Simulation summary

We ran r²SCAN on an O atom (bonded to 3 Ga; 2.83 Å from the defect) at an O vacancy holding one H (charge -1; as H on metal; the missing O was bonded to 1 In and 2 Ga; nearest metals Ga at 1.7 Å, Ga at 2.1 Å, Ga at 2.5 Å, In at 3.2 Å and In at 3.4 Å) in amorphous In-Ga-Zn oxide (In:Ga:Zn = 1:2:1) (remark: not checked against measurements; a learned potential made the glass; metals trap two of the electrons, and in HSE06 such forms are almost never as stable as charge +1; includes a lasting rearrangement of the glass; without the cell's charged background, about 0.2 eV higher per unit of positive charge; with the core hole its sign may differ) and found that its initial-state contribution to the O 1s binding energy shift from the average over O atoms in the defect-free film is 0.40 eV and its initial-state chemical shift of the O 1s XPS binding energy from the same atom's defect-free value is 0.34 eV.
We ran r²SCAN on an O atom (bonded to 1 In and 2 Ga; 2.46 Å from the defect) at interstitial H (charge -1; as H on metal; nearest metals Zn at 1.6 Å, Ga at 1.8 Å, Zn at 2.9 Å, Ga at 3.0 Å and Ga at 3.3 Å) in amorphous In-Ga-Zn oxide (In:Ga:Zn = 1:1:2) (remark: not checked against measurements; a learned potential made the glass; usually not the lowest form at this charge; includes a lasting rearrangement of the glass; without the cell's charged background, about 0.2 eV higher per unit of positive charge; with the core hole its sign may differ) and found that its initial-state contribution to the O 1s binding energy shift from the average over O atoms in the defect-free film is 0.16 eV and its initial-state chemical shift of the O 1s XPS binding energy from the same atom's defect-free value is -0.47 eV.
We ran r²SCAN on an O atom (bonded to 2 In and 1 Zn; 3.69 Å from the defect) at an O vacancy (charge +2; the missing O was bonded to 3 In and 1 Zn; nearest metals Zn at 2.0 Å, In at 2.2 Å, In at 2.6 Å, Zn at 2.8 Å and In at 3.2 Å) in amorphous In-Ga-Zn oxide (In:Ga:Zn = 2:1:2) (remark: not checked against measurements; a learned potential made the glass; without the cell's charged background, about 0.2 eV higher per unit of positive charge; with the core hole its sign may differ) and found that its initial-state contribution to the O 1s binding energy shift from the average over O atoms in the defect-free film is -0.53 eV and its initial-state chemical shift of the O 1s XPS binding energy from the same atom's defect-free value is -0.18 eV.
When an O atom (neighbours Zn at 1.90 Å (which has 4 O), In at 2.08 Å (5 O), In at 2.10 Å (6 O)) in amorphous phase of In-Ga-Zn-O with 3:2:1 cation stoichiometry (defect-free, quenched sample 6) is calculated with r²SCAN (remark: not checked against measurements; a learned potential made the glass), the initial-state contribution to the O 1s binding energy shift from the average over O atoms in the defect-free film is -0.81 eV.
We ran r²SCAN on an O atom (bonded to 2 In and 2 Zn; 3.02 Å from the defect) at an O vacancy with one H 4.2 Å away (charge +1; as H on metal; the missing O was bonded to 3 In and 1 Zn; the metals nearest to the vacant site are In at 2.0 Å, In at 2.3 Å, In at 2.5 Å, Zn at 2.6 Å and Zn at 2.6 Å) in amorphous In-Zn oxide (In:Zn = 1:1) (remark: not checked against measurements; a learned potential made the glass; without the cell's charged background, about 0.2 eV higher per unit of positive charge; with the core hole its sign may differ) and found that its initial-state contribution to the O 1s binding energy shift from the average over O atoms in the defect-free film is 0.05 eV and its initial-state chemical shift of the O 1s XPS binding energy from the same atom's defect-free value is 0.20 eV.
When an O atom (neighbours Ga at 1.81 Å (which has 4 O), Zn at 1.89 Å (4 O), Ga at 1.90 Å (3 O); 2.96 Å from the defect) at an O vacancy (charge 0; the missing O was bonded to 1 Ga and 2 Zn; nearest metals Ga at 1.5 Å, Zn at 1.8 Å, Zn at 2.1 Å, Ga at 2.8 Å and Ga at 3.3 Å) in amorphous gallium zinc oxide with an atomic Ga:Zn ratio of 1:1 is calculated with r²SCAN (remark: not checked against measurements; a learned potential made the glass; with the core hole its sign may differ), the initial-state contribution to the O 1s binding energy shift from the average over O atoms in the defect-free film is 0.03 eV and the initial-state chemical shift of the O 1s XPS binding energy from the same atom's defect-free value is -0.36 eV.
When an O atom (bonded to 3 In and 1 Ga; 3.63 Å from the defect) at an O vacancy holding two H (charge 0; as two H on metals; the missing O was bonded to 1 In and 2 Ga; nearest metals Ga at 1.9 Å, Ga at 2.0 Å, In at 2.5 Å, In at 3.1 Å and In at 3.3 Å) in amorphous indium gallium oxide with an atomic In:Ga ratio of 2:1 is calculated with r²SCAN (remark: not checked against measurements; a learned potential made the glass; with the core hole its sign may differ), the initial-state contribution to the O 1s binding energy shift from the average over O atoms in the defect-free film is -0.50 eV and the initial-state chemical shift of the O 1s XPS binding energy from the same atom's defect-free value is -0.08 eV.
We ran r²SCAN on an O atom (bonded to 3 Ga; 3.82 Å from the defect) at an O vacancy (charge 0; the missing O was bonded to 3 Ga; nearest metals Ga at 1.6 Å, Ga at 1.6 Å, Ga at 2.7 Å, Ga at 3.1 Å and Ga at 3.6 Å) in amorphous Ga2O3 (remark: not checked against measurements; a learned potential made the glass; with the core hole its sign may differ) and found that its initial-state contribution to the O 1s binding energy shift from the average over O atoms in the defect-free film is 0.84 eV and its initial-state chemical shift of the O 1s XPS binding energy from the same atom's defect-free value is -0.02 eV.
We ran r²SCAN on an O atom (neighbours Ga at 1.86 Å (which has 4 O), Zn at 2.15 Å (5 O), In at 2.19 Å (5 O), In at 2.23 Å (6 O); 3.33 Å from the defect) at an O vacancy (charge 0; the missing O was bonded to 2 In and 2 Ga; nearest metals Ga at 1.7 Å, In at 1.9 Å, Ga at 2.6 Å, In at 2.7 Å and Ga at 3.6 Å) in amorphous In-Ga-Zn oxide (In:Ga:Zn = 2:3:1) (remark: not checked against measurements; a learned potential made the glass; with the core hole its sign may differ) and found that its initial-state contribution to the O 1s binding energy shift from the average over O atoms in the defect-free film is -0.35 eV and its initial-state chemical shift of the O 1s XPS binding energy from the same atom's defect-free value is 0.33 eV.
We ran r²SCAN on an O atom (bonded to 3 In and 1 Zn; 3.15 Å from the defect) at an O vacancy (charge 0; the missing O was bonded to 3 In and 1 Zn; nearest metals In at 1.6 Å, In at 2.1 Å, In at 2.4 Å, Zn at 2.7 Å and In at 3.7 Å) in amorphous indium zinc oxide with an atomic In:Zn ratio of 2:1 (remark: not checked against measurements; a learned potential made the glass; it may ionize in a larger cell; with the core hole its sign may differ) and found that its initial-state contribution to the O 1s binding energy shift from the average over O atoms in the defect-free film is -0.05 eV and its initial-state chemical shift of the O 1s XPS binding energy from the same atom's defect-free value is 0.14 eV.
We ran r²SCAN on an O atom (bonded to 1 In and 3 Zn; 3.72 Å from the defect) at interstitial H (charge +1; as a hydroxyl; nearest metals In at 2.4 Å, Zn at 2.4 Å, Zn at 2.5 Å, Zn at 2.6 Å and Zn at 2.7 Å) in amorphous phase of In-Ga-Zn-O with 2:1:3 cation stoichiometry (remark: not checked against measurements; a learned potential made the glass; without the cell's charged background, about 0.2 eV higher per unit of positive charge; with the core hole its sign may differ) and found that its initial-state contribution to the O 1s binding energy shift from the average over O atoms in the defect-free film is -0.74 eV and its initial-state chemical shift of the O 1s XPS binding energy from the same atom's defect-free value is 0.01 eV.
We ran r²SCAN on an O atom (neighbours In at 2.20 Å (which has 4 O), In at 2.23 Å (6 O), In at 2.32 Å (5 O), In at 2.42 Å (5 O); 2.43 Å from the defect) at an O vacancy holding one H (charge +1; as H on metal; the missing O was bonded to 3 In; nearest metals In at 2.1 Å, In at 2.2 Å, In at 2.3 Å, In at 3.1 Å and In at 3.2 Å) in amorphous In2O3 (remark: not checked against measurements; a learned potential made the glass; without the cell's charged background, about 0.2 eV higher per unit of positive charge; with the core hole its sign may differ) and found that its initial-state contribution to the O 1s binding energy shift from the average over O atoms in the defect-free film is -0.09 eV and its initial-state chemical shift of the O 1s XPS binding energy from the same atom's defect-free value is 0.54 eV.
When an O atom (bonded to 4 In; 3.77 Å from the defect) at interstitial H (charge -1; as H on metal; nearest metals In at 1.7 Å, In at 2.5 Å, In at 3.1 Å, In at 3.3 Å and In at 3.4 Å) in amorphous In-Zn oxide (In:Zn = 5:1) is calculated with r²SCAN (remark: not checked against measurements; a learned potential made the glass; usually not the lowest form at this charge; includes a lasting rearrangement of the glass; without the cell's charged background, about 0.2 eV higher per unit of positive charge; with the core hole its sign may differ), the initial-state contribution to the O 1s binding energy shift from the average over O atoms in the defect-free film is -0.11 eV and the initial-state chemical shift of the O 1s XPS binding energy from the same atom's defect-free value is -0.05 eV.
When an O atom (bonded to 2 Ga and 1 Zn; 3.76 Å from the defect) at interstitial H (charge -1; as a hydroxyl; nearest metals Zn at 2.4 Å, Ga at 2.4 Å, Zn at 2.5 Å, Zn at 2.6 Å and Ga at 2.6 Å) in amorphous phase of In-Ga-Zn-O with 1:3:6 cation stoichiometry is calculated with r²SCAN (remark: not checked against measurements; a learned potential made the glass; metals trap two of the electrons, and in HSE06 such forms are almost never as stable as charge +1; includes a lasting rearrangement of the glass; without the cell's charged background, about 0.2 eV higher per unit of positive charge; with the core hole its sign may differ), the initial-state contribution to the O 1s binding energy shift from the average over O atoms in the defect-free film is 0.20 eV and the initial-state chemical shift of the O 1s XPS binding energy from the same atom's defect-free value is -0.10 eV.
We ran r²SCAN on an O atom (bonded to 1 In and 2 Ga; 3.94 Å from the defect) at an O vacancy holding one H (charge +1; as H on metal; the missing O was bonded to 3 Ga; nearest metals Ga at 1.9 Å, Ga at 1.9 Å, Ga at 2.6 Å, In at 3.2 Å and Ga at 3.3 Å) in amorphous indium gallium oxide with an atomic In:Ga ratio of 1:2 (remark: not checked against measurements; a learned potential made the glass; without the cell's charged background, about 0.2 eV higher per unit of positive charge; with the core hole its sign may differ) and found that its initial-state contribution to the O 1s binding energy shift from the average over O atoms in the defect-free film is -0.24 eV and its initial-state chemical shift of the O 1s XPS binding energy from the same atom's defect-free value is -0.02 eV.
When an O atom (bonded to 2 In, 1 Ga and 1 Zn; 3.88 Å from the defect) at interstitial H (charge +1; as a hydroxyl; nearest metals Zn at 2.3 Å, Ga at 2.3 Å, Zn at 2.8 Å, Ga at 2.9 Å and Ga at 3.0 Å) in amorphous In-Ga-Zn oxide (In:Ga:Zn = 1:3:2) is calculated with r²SCAN (remark: not checked against measurements; a learned potential made the glass; includes a lasting rearrangement of the glass; without the cell's charged background, about 0.2 eV higher per unit of positive charge; with the core hole its sign may differ), the initial-state contribution to the O 1s binding energy shift from the average over O atoms in the defect-free film is 0.26 eV and the initial-state chemical shift of the O 1s XPS binding energy from the same atom's defect-free value is 0.10 eV.